DFT results

sodium lithium protactinium selenide Na$_{2}$LiPaSe$_{4}$ in P2/m
functional: r2SCAN+rVV10
energy above hull: 23 meV/atom
cohesive energy: 4.19 eV/atom
density: 5.15 g/cm³
formation energy with spin-orbit coupling: -1.506 eV/atom

Sr$_{2}$ScO$_{3}$I in P4/nmm
functional: r2SCAN+rVV10
electron density of states mass: 0.70 m_e
effective density of conduction states at 300 K: 1.5e+19 per cm³
distance to the next conduction band: 0.11 eV
hole mass: 1.1 m_e
hole density of states mass: 5.2 m_e
effective density of valence states at 300 K: 3e+20 per cm³

TaRhPd intermetallic in I4mm
functional: DFT-r2SCAN
volume: 15.6 Å³ per atom

potassium strontium ruthenium oxide K$_{3}$Sr$_{2}$RuO$_{6}$ in C2/m
functional: DFT-r2SCAN
net magnetic moment: 0.00 μB per atom